DFT results

According to DFT-PBEsol, the band of the symmetric Ru-C stretch of CH3 bonded to three Ru (one mode per cell) at the reacting site before the step Me* + H* → CH4 (earlier: CH4 dissociates at a bond to H) on clean Ru(0001) surface (1.0 nm² per periodic cell) (remark: not checked against measurements) has an infrared intensity (per cell, field normal to the surface) of 0.0 km/mol.
At the DFT-PBEsol level, the band of the C-H stretch of CH bonded to two C and Ir (the lower in wavenumber of 2 such; one mode per cell) at the reacting site after the step RuCp2 → Ru(C5H5)* + C5H5* on clean Ir(111) surface (1.0 nm² per periodic cell) (remark: not checked against measurements; the product may have lower forms) shows an infrared intensity (per cell, field normal to the surface) of 0.5 km/mol.
According to r2SCAN+rVV10, the band of the O-H stretch of hydrogen-bonded OH2 bonded to Mg (one mode per cell) at the reacting site before the step Mg-O-H* + HfCl4 → Mg-O-HfCl3* + HCl (earlier: MgCp2 binds at O-H and loses Cp as CpH, then H2O replaces the grafted group's Cp with OH, releasing CpH) on α-cristobalite SiO₂(101) surface with 4.9 single silanol groups per nm² (1.6 nm² per periodic cell) (remark: not checked against measurements; other bonds also changed, which the equation doesn't show) has an infrared intensity (per cell, field normal to the surface) of 200 km/mol.
According to DFT-PBEsol, the band of the C-H stretch of CH3 bonded to N (the higher in wavenumber of 2 such; one mode per cell) at the reacting site after the step SiMe3(NMe2) → SiMe3* + NMe2* on bare InP(110) (1.5 nm² cell) (remark: not checked against measurements; the product may have lower forms) has an infrared intensity (per cell, field normal to the surface) of 21 km/mol.
At the DFT-PBEsol level, the band of the symmetric Si-N stretch of NH bonded to two Si (mixed with the skeletal bend at Si bonded to C, N and two O; antisymmetric Si-O stretch of O bonded to C and Si; the higher in wavenumber of 2 such; one mode per cell) at the reacting site after the step N-H* + Si(nPr)(OMe)3 → N-Si(nPr)(OMe)2* + MeOH on (0001) face of beta-Si₃N₄ carrying 6.0 NH₂ sites and 6.0 NH sites per nm² (1.5 nm² per periodic cell) (remark: not checked against measurements; the product may have lower forms) shows an infrared intensity (per cell, field normal to the surface) of 0.7 km/mol.
According to r2SCAN+rVV10, the band of the umbrella of SnH3 bonded to Si (one mode per cell) at the reacting site after the step SnH4(g) → SnH3* + H* (at two bonded surface atoms (bare Si and bare Si)) on otherwise H-passivated (110) surface of Si (1.3 nm² per periodic cell) (remark: not checked against measurements; the product may have lower forms) has an infrared intensity (per cell, field normal to the surface) of 110 km/mol.
According to DFT-PBEsol, the band of the rock of CH3 bonded to Si (mixed with the bend of OH bonded to two Al; the highest in wavenumber of 3 such; 3 modes per cell) at the reacting site before the step O-SiMe3* + TiCl4 → O-TiCl3* + SiMe3Cl (earlier: SiMe3(NMe2) binds at O-H and loses NMe2 as HNMe2) on hydroxylated α-Al₂O₃(0001) surface with 15.3 bridging OH groups per nm² (1.4 nm² per periodic cell) (remark: not checked against measurements) has an infrared intensity (per cell, field normal to the surface) of 14 km/mol.
At the rev-vdW-DF2 level, the band of the antisymmetric Ru-C stretch of C bonded to O and Ru (mixed with the skeletal bend at C bonded to three C and Ru; 2 modes per cell) at the reacting site after the step Ru(dmbd)(CO)3 → Ru(dmbd)(CO)2* + CO* (dmbd = 2,3-dimethylbutadiene) on clean Al(111) surface (1.1 nm² per periodic cell) (remark: not checked against measurements; the product may have lower forms) shows an infrared intensity (per cell, field normal to the surface) of 5.7 km/mol.
At the rev-vdW-DF2 level, the band of the rock of CH3 bonded to Si (the higher in wavenumber of 2 such; 3 modes per cell) at the reacting site after the step SiMe3(NMe2) → SiMe3* + NMe2* on clean Cu(110) surface (1.1 nm² per periodic cell) (remark: not checked against measurements; the product may have lower forms) shows an infrared intensity (per cell, field normal to the surface) of 51 km/mol.
According to DFT-PBEsol, the band of the symmetric Mo-C stretch of CH bonded to two C and Mo (mixed with the symmetric Mo-C stretch of CH bonded to two C and two Mo; one mode per cell) at the reacting site after the step C5H5* → C5H4* + H* (earlier: Cp is adsorbed alone) on bare Mo(110) (1.1 nm² cell) (remark: not checked against measurements; the product may have lower forms) has an infrared intensity (per cell, field normal to the surface) of 1.2 km/mol.
According to r2SCAN+rVV10, the band of the O-H stretch of weakly hydrogen-bonded OH bonded to In and Zn (one mode per cell) at the reacting site after the step O-H* + O-SiH2(NEt2)* → (O)2SiH2* + HNEt2 (earlier: SiH2(NEt2)2 binds at O-H and loses NEt2 as HNEt2) on a-InGaZnO₄ surface at a coverage of 6.9 OH/nm² (1.2 nm² per periodic cell) (remark: not checked against measurements; one small patch, and a learned potential made the glass; the product may have lower forms) has an infrared intensity (per cell, field normal to the surface) of 6.9 km/mol.
According to r2SCAN+rVV10, the band of the antisymmetric Hf-O stretch of OH bonded to two Hf (mixed with the symmetric Hf-O stretch of OH bonded to two Hf; 2 modes per cell) at the reacting site before the step O-H* + HfCl4 → O-HfCl3* + HCl on hydroxylated (001)-oriented monoclinic HfO₂ surface with 7.6 × 10¹⁴ bridging OH/cm² (1.1 nm² per periodic cell) (remark: not checked against measurements; less sure, as it couples to atoms that were held) has an infrared intensity (per cell, field normal to the surface) of 8.1 km/mol.
According to DFT-PBEsol, the band of the bend of OH bonded to Si (9 modes per cell) at the reacting site before the step O-H* + MoO2Cl2 → O-MoO2Cl* + HCl on 4H-SiC(0001) slab with one OH adsorbed on every first-layer Si atom (1.0 nm² per periodic cell) (remark: not checked against measurements; an idealized termination) has an infrared intensity (per cell, field normal to the surface) of 280 km/mol.
According to rev-vdW-DF2, the band of the O-H stretch of OH bonded to three La (one mode per cell) at the reacting site after the step O-H* + HfCl4 → O-HfCl3* + HCl on hydroxyl-terminated hexagonal La₂O₃(0001) with a surface OH density of 10.0 nm⁻² (1.2 nm² per periodic cell) (remark: not checked against measurements; one of several forms of this termination; the product may have lower forms) has an infrared intensity (per cell, field normal to the surface) of 15 km/mol.
According to DFT-PBEsol, the band of the symmetric B-F stretch of F bonded to B (one mode per cell) at the reacting site before the step F* + BF2* → BF3 (earlier: BF3 dissociates at its bond to F) on clean Rh(111) surface (1.0 nm² per periodic cell) (remark: not checked against measurements) has an infrared intensity (per cell, field normal to the surface) of 110 km/mol.
At the DFT-PBEsol level, the band of the N-H stretch of weakly hydrogen-bonded NH bonded to three Al (the higher in wavenumber of 2 such; one mode per cell) at the reacting site after the step O-H* + MoO2Cl2 → O-MoO2Cl* + HCl on AlN(10-10) with 1 ML OH atop surface Al and 1 ML H atop surface N (one per site) (0.9 nm² per periodic cell) (remark: not checked against measurements; the product may have lower forms) shows an infrared intensity (per cell, field normal to the surface) of 52 km/mol.
At the rev-vdW-DF2 level, the band of the O-H stretch of weakly hydrogen-bonded OH bonded to Hf and three Mg (the lower in wavenumber of 2 such; one mode per cell) at the reacting site after the step O-H* + Hf(NMe2)4 → O-Hf(NMe2)3* + HNMe2 on hydroxylated MgO(111) surface (13.1 bridging OH/nm²) (0.9 nm² per periodic cell) (remark: not checked against measurements; the product may have lower forms) shows an infrared intensity (per cell, field normal to the surface) of 1.0 km/mol.
At the DFT-PBEsol level, the band of the rock of CH3 bonded to C (mixed with the rock of CH3 bonded to N; C-C stretch of CH3 bonded to C; the highest in wavenumber of 3 such; 2 modes per cell) at the reacting site after the step Ge-H* + Hf(NEtMe)4 → Ge-Hf(NEtMe)3* + HNEtMe on H/Ge(100)-(2×1) at 1 ML coverage (one H on each dimerized Ge) (1.3 nm² per periodic cell) (remark: not checked against measurements; the product may have lower forms; rough, from few k-points) shows an infrared intensity (per cell, summed over both in-plane directions) of 7.3 km/mol.
At the rev-vdW-DF2 level, the band of the antisymmetric N-C stretch of CH3 bonded to N (one mode per cell) at the reacting site after the step SiMe3(NMe2) → SiMe3* + NMe2* on pristine GaN(10-10) (1.0 nm² per periodic cell) (remark: not checked against measurements; the product may have lower forms) shows an infrared intensity (per cell, field normal to the surface) of 0.0 km/mol.
At the rev-vdW-DF2 level, the band of the bend of GeH bonded to Ge and two Si (2 modes per cell) at the reacting site before the step Si-H* + Hf(NEtMe)4 → Si-Hf(NEtMe)3* + HNEtMe on H-saturated Si₀.₅Ge₀.₅(100)-(2×1) with one H per dimerized surface atom (1.2 nm² per periodic cell) (remark: not checked against measurements; one random arrangement of the alloy) shows an infrared intensity (per cell, field normal to the surface) of 0.3 km/mol.
At the r2SCAN+rVV10 level, the band of the bend of OH bonded to two Zr (mixed with the antisymmetric Zr-O stretch of OH bonded to two Zr; symmetric Zr-O stretch of OH bonded to two Zr; the 4th highest in wavenumber of 4 such; 5 modes per cell) on hydroxylated (001)-oriented monoclinic ZrO₂ surface with 7.5 × 10¹⁴ bridging OH/cm² (1.1 nm² per periodic cell) (remark: not checked against measurements; less sure, as it couples to atoms that were held) shows an infrared intensity (per cell, field normal to the surface) of 9.8 km/mol.
At the rev-vdW-DF2 level, the band of the antisymmetric W-O stretch of O bonded to Mo and three W (one mode per cell) at the reacting site after the step MoO2Cl* → MoO2* + Cl* (earlier: MoO2Cl2 dissociates at its bond to Cl) on clean W(110) surface (1.1 nm² per periodic cell) (remark: not checked against measurements; other bonds also changed, which the equation doesn't show; the product may have lower forms) shows an infrared intensity (per cell, field normal to the surface) of 0.1 km/mol.